Calculated properties

compound	space group	system	functional	remark	result
β-Si3N4	P63/m	As on N's site, on the N site with 3 Si neighbours at a mean 1.74 Å, net spin 0 μB at charge 0 and 1 μB at charge -1	HISS + one-dimensional multiphonon theory with HSE06 coupling	one charge is never the lowest (negative U); from an extrapolated curve; such values missed their lab check badly, and real capture can be far faster	electron capture cross section by direct multiphonon emission at 300 K for the defect in charge state 0 2.5e-16 cm²
diamond cubic Si	-	tin–vacancy pair, spin magnetic moments of 1 and 0 μB in charge states -1 and -2, respectively	r2SCAN + one-dimensional multiphonon theory with HSE06 coupling	it has rearranged away from the named sites; one charge would lose its carrier to a band; other routes probably dominate; such values missed their lab check badly, and real capture can be far faster	electron capture cross section by direct multiphonon emission at 300 K for the defect in charge state -1 2.6e-18 cm²